Calculations on one CO2 molecule in a-SiO2 (at one cell's lowest site, centred 2.98 Å from the nearest atom of the undisturbed glass, closest contact O to O 2.85 Å) with r²SCAN on r²SCAN+rVV10 geometries (remark: not checked against measurements; a learned potential made the glass) yield a binding energy of the dissolved species in the host (free gas as zero, negative if bound) of -0.12 eV.
Calculations on the N–C complex (N_Si–C_Si) in Si (charge -1, C3v symmetry, local vibrational mode: the 2nd highest of 2, 2-fold degenerate) with DFT-r2SCAN yield a harmonic wavenumber of 683 cm^-1, a harmonic frequency calculated in the 64-atom host supercell with one k-point of 672 cm^-1 and a harmonic LVM frequency (defect nitrogen as ¹⁵N instead of ¹⁴N) of 665 cm^-1.
With harmonic transition-state theory on optB88-vdW//rev-vdW-DF2, we obtain for the splitting of surface-bound N2O into surface-bound NO and N on the ruthenium (0001) surface already carrying 1.9 ethylcyclopentadienyl ligands per square nanometer (1.59 nm² cell) (remark: the same calculation in rev-vdW-DF2 missed its lab check on clean surfaces' barriers) a log10(kf/s⁻¹) at 200 °C of 11.5, a log10(kf/s⁻¹) at 300 °C of 11.8, a log10(kf/s⁻¹) at 400 °C of 12.0, a log10 kb (s⁻¹ per site, unit coverages) at 300 °C of -5.0 and a log10 of the reactive uptake coefficient at 300 °C, excluding site blocking by the layer of 0.0.
With DFT-r2SCAN, we obtain for Ga at the Te position (Ga_Te) in paratellurite (TeO2) a nearest-neighbour Ga–O distance, charge state -1 of 1.82 Å, a Δr(Ga) from the lattice site, q = -1 of 0.51 Å, a nearest-neighbour Ga–O distance, charge state -3 of 1.80 Å and a Δr(Ga) from the lattice site, q = -3 of 0.50 Å.
Calculations on a defect of charge +2 consisting of holes self-trapped as a peroxide in an amorphous oxide of indium, gallium and zinc in the atomic ratio 2:3:1 (charge +2, as a peroxide ion, with O bonded to Ga at 1.91 Å, Zn at 2.13 Å, and O bonded to Zn at 1.98 Å, In at 2.18 Å) with DFT-r2SCAN (remark: a learned potential made the glass; the holes would rather be in the valence band) yield a d(O–O) of 1.484 Å, a harmonic wavenumber of the highest localised defect vibration (host immobilised) of 863 cm^-1 and an average partial charge of that oxygen from Bader analysis of -0.71 e.
Calculations on the gas-phase dissociative electron attachment e⁻ + SiH(NEt2) → Si(NEt2) + H⁻ with r²SCAN-D4//ωB97X-D3(BJ) (remark: not checked against measurements) yield a thermochemical threshold at 0 K of 2.39 eV.
Calculations on cubic In2O3 (space group Ia-3) in which Al replaces 3.12% of the In atoms (9.5×10²⁰ cm⁻³) (periodic array of neutral dopants, site beside 6 O, at the undoped r2SCAN lattice, site symmetry -3, no spin-orbit coupling) with LAK on r²SCAN geometries (remark: not checked against measurements; another form is close in energy, and other methods may prefer it) yield a free carriers per dopant in the host bands of 0.00.
Calculations on an In atom (bonded to 6 O at 2.12 to 2.36 Å) in amorphous indium gallium zinc oxide with an atomic ratio of In:Ga:Zn = 5:1:6 (defect-free, quenched sample 4) with LAK on r²SCAN geometries (remark: such values missed their lab check, which had only other elements; a learned potential made the glass; the sign means little, as η is near 1) yield a ¹¹⁵In quadrupolar coupling constant C_Q of -171 MHz.
Calculations on N on O's site next to Ti on Hf's site in monoclinic HfO2 (space group P21/c) (in its lowest form at each charge) with DD-r²SCAN (remark: not checked against measurements) yield a lowest principal value of the elastic dipole tensor for q = +3, EF = E_VBM (positive = expansive) of -8.7 eV, an intermediate principal double-force moment of the defect (elastic dipole, positive = expansive), charge +3, Fermi level at the top of the valence band of 1.9 eV and a highest elastic dipole principal value for the defect with charge +3, Fermi level at the top of the valence band (expansion positive) of 6.8 eV.
Calculations on a single gas-phase pair of neutral Mg and Sn atoms (lowest electronic state found) with scalar-relativistic r²SCAN yield a highest occupied molecular orbital (HOMO) energy at r = 0.5 Å of -5.58 eV, a highest occupied molecular orbital (HOMO) energy at r = 0.6 Å of -5.48 eV, a highest occupied molecular orbital (HOMO) energy at r = 0.7 Å of -5.84 eV, a highest occupied molecular orbital (HOMO) energy at r = 0.8 Å of -6.19 eV, a highest occupied molecular orbital (HOMO) energy at r = 0.9 Å of -5.73 eV and a highest occupied molecular orbital (HOMO) energy at r = 1 Å of -5.24 eV.
With r²SCAN+rVV10, we obtain for the reaction SiHCl* → Si* + HCl(g) (elimination from an adsorbed fragment; the group's Cl leaves with one of its own H atoms) bridging neighbouring atoms of two dimers in one row (Ge and Ge) on otherwise H-covered Si(001)-2×1, with its top layer of Ge (2.36 nm² cell) a ΔE_ZPE of activation of -0.09 eV and a ZPE(separated products) − ZPE(initial state) of -0.07 eV.
Calculations on the gas-phase electron-impact dissociative ionization CH2 + e⁻ → H⁺ + CH + 2e⁻ with ωB97M-V//ωB97X-D3(BJ) (remark: not checked against measurements) yield a thermochemical threshold at 0 K of 17.75 eV.
With DD-PBE0 on HSE06 geometries, we obtain for a vacancy of B in BN (space group F-43m) (charge -2, spin 1/2, about C3v symmetry, nucleus: B with 4 N at 1.56 to 1.57 Å, 2.86 Å from the atom with the most spin, mean of 3 alike) an a_iso(¹¹B) of -2.09 MHz, a ¹¹B anisotropic hyperfine constant b (A∥ = a + 2b) of 0.78 MHz, a ¹¹B quadrupolar coupling constant CQ of 0.08 MHz and a spin-up minus spin-down electron count in the atom's Voronoi cell of -0.002 electrons.
Calculations on an H atom (neighbours Ga at 1.66 Å (which has 3 O), In at 1.98 Å (5 O); nearest O at 2.63 and 2.69 Å) at an O vacancy holding two H (charge 0; as two H on metals; the missing O was bonded to 2 In and 1 Ga; nearest metals Ga at 1.9 Å, In at 2.0 Å, In at 2.5 Å, Zn at 3.1 Å and Ga at 3.4 Å) in non-crystalline InGaZnO4 formed by cooling at 3 kelvin per picosecond with HSE06 on r²SCAN geometries (remark: such values missed their lab check, which had only other elements; a learned potential made the glass) yield a NQCC C_Q for ²H of 0.071 MHz and an EFG asymmetry parameter η of 0.33.
Calculations on an O atom (neighbours Ga at 1.85 Å (which has 4 O), Zn at 1.89 Å (3 O), Zn at 1.99 Å (4 O); 3.27 Å from the defect) at an O vacancy (charge +1; the missing O was bonded to 4 Zn; nearest metals Zn at 1.9 Å, Zn at 2.0 Å, Zn at 2.8 Å, Zn at 2.9 Å and Zn at 3.2 Å) in amorphous indium gallium zinc oxide with an atomic ratio of In:Ga:Zn = 1:3:6 with LAK on r²SCAN geometries (remark: a learned potential made the glass; this form is never the stable one in HSE06) yield a s-projected atomic spin population (PAW sphere) of 0.004 electrons and a p contribution to the atom's net spin in its projector augmented-wave (PAW) sphere of 0.033 electrons.
With HISS, we obtain for a defect of charge +2 consisting of holes self-trapped as a peroxide in an amorphous oxide of indium, gallium and zinc in the atomic ratio 1:1:2 (on atoms within a few Å of an O site at the top of the valence band, originally bonded to Zn at 1.88 Å, Zn at 1.90 Å, Zn at 1.91 Å, Fermi level at the conduction band minimum, against the perfect film) (remark: a learned potential made the glass; not checked against measurements, and a related check on crystals missed; one site in one model; includes a lasting rearrangement of the glass) a formation energy at charge +2 of 4.62 eV.
Calculations on gaseous Co(C2H5)I(CO)2(NO) with ωB97M-V//ωB97X-D3(BJ) (remark: spin-contaminated) yield a ΔE(singlet → triplet) of 26.4 kJ/mol.
Calculations on a substrate-free Hf0.5Zr0.5O2 film 8 cation layers thick, cut parallel to the (-111) plane of the monoclinic P21/c crystal (Hf and Zr in alternate planes, bare) with r²SCAN+rVV10 (remark: not checked against measurements) yield an average Bader charge on the cations of cation plane 7, counting from the surface of higher vacuum energy of 2.67 e and an average Bader charge on the cations of cation plane 8, counting from the surface of higher vacuum energy of 2.63 e.
Calculations on the cleavage of the Si–N bond by aqueous HF2⁻ in the Si(NH2)3-NHSi(CH3)3 cluster model of SiCN (3 further explicit waters, etchant at 1 mol/L, associative path) with LC-ωPBE-D3(BJ)/SMD//B3LYP-D4 (remark: this method missed its lab check; the change with temperature is unreliable; probably overstates the barrier, as another protonated group would leave first; ωB97M-V's Si-N barriers are far below those from measured etch rates) yield a log10 of the per-bond transition state theory rate in s⁻¹ at 80 °C in 1 M etchant of 6.5.
Calculations on an In atom (bonded to 6 O; 3.75 Å from the defect) at an O vacancy holding one H (charge -1; as H on metal; the missing O was bonded to 3 In and 1 Zn; nearest metals Zn at 1.6 Å, In at 2.1 Å, In at 2.2 Å, In at 3.6 Å and In at 3.7 Å) in amorphous indium gallium zinc oxide with an atomic ratio of In:Ga:Zn = 4:1:1 with HSE06 on r²SCAN geometries (remark: such values missed their lab check, which had only other elements; a learned potential made the glass; it may ionize in a larger cell; metals trap two of the electrons, and in HSE06 such forms are almost never as stable as charge +1; includes a lasting rearrangement of the glass) yield a ¹¹⁵In quadrupolar coupling constant C_Q of 192 MHz.
With HSE06 on r²SCAN geometries, we obtain for a Zn atom (bonded to 4 O at 1.91 to 2.01 Å) in amorphous gallium zinc oxide with an atomic Ga:Zn ratio of 1:2 (defect-free, quenched sample 1) (remark: such values missed their lab check; a learned potential made the glass) a ⁶⁷Zn NQCC (C_Q) of 14.0 MHz.
Calculations on the reaction Mg* + CH3SH(g) → Mg(SCH3)* + H* (on O) at a top Mg atom (originally bonded to 5 O) on clean (100) surface of MgO (1.41 nm² cell) with HSE06-D3(BJ)//r²SCAN+rVV10 (remark: not checked against measurements) yield an energy of reaction for ligand uptake of -0.74 eV.
Calculations on an In atom (bonded to 6 O; to 5 O without the defect; 2.74 Å from the defect) at interstitial H (charge -1; as a hydroxyl; nearest metals In at 2.7 Å, In at 2.7 Å, In at 3.0 Å, In at 3.3 Å and In at 3.5 Å) in amorphous indium gallium zinc oxide with an atomic ratio of In:Ga:Zn = 3:1:1 with DFT-r2SCAN (remark: not checked against measurements; a learned potential made the glass; it may ionize in a larger cell; metals trap two of the electrons, and in HSE06 such forms are almost never as stable as charge +1; without the cell's charged background, about 0.2 eV higher per unit of positive charge; with the core hole its sign may differ) yield a ΔEB(In 1s, initial state) with respect to the pristine-film In average of 0.03 eV and a defect-induced initial-state shift in the In 1s binding energy of the same atom of -0.15 eV.
Calculations on the reaction Si-C + HF → Si-F + H-C of one molecule with one Si-C bond in hydrogenated amorphous silicon carbonitride (SiCN:H) with 39% H (modelled as Si36N22C28H54) (at one 1.92 Å bond picked for a low transition state, with the attacked Si bonded to 2 N and 2 C, and the leaving C to 1 H and 3 Si at angles of 93°, 102° and 146° to the bond, with the molecule beside it, before it reacts) with r²SCAN+rVV10 (remark: the glass is a bond-switching model) yield a Bader charge on the attacked Si atom of 2.87 e, a Bader charge of the leaving carbon of -2.12 e, a Bader charge q of the F from the incoming molecule of -0.79 e and a Bader effective charge of the H atom that undergoes transfer of 0.71 e.